1. BaYSb in #139, using the BaYBi cell parameters: LAK mean density of states in a window of roughly ±0.2 eV centred on EF 1.293 states/eV per atom
2. VWMnGe in #216: SOGGA (remark: not the ground state; doubtful; without LO-TO splitting) maximum zone-center phonon frequency (no LO-TO splitting) 239 cm⁻¹
3. ordered Sn0.875Si0.125 in #8: AM05 mean density of states in a window of roughly ±0.2 eV centred on EF 0.067 states/eV per atom
4. ordered In0.25Ga0.75P in #156, -3% (10-10) biaxial strain, out-of-plane dimension fixed: r2SCAN+rVV10 orientationally averaged effective hole mass (harmonic average) 0.336 m_0, E_strain 27.40 meV/atom, average in-plane stress (tensile positive) -7.139 GPa